cubic yttrium(III) oxide, palladium at an interstitial site | DD-RSH-CAM (remark: a lower state may be missing; this method missed its lab check on levels) | emission linewidth at 300 K for electron capture by the +2 charge state 0.77 eV
carbon (C) [Fd$\bar{3}$m], sodium at an interstitial site | HSE06 (remark: the carriers may be the host's own; a lower state may be missing; this method missed its lab check on levels) | emission FWHM at 300 K for hole capture in charge state 0 0.72 eV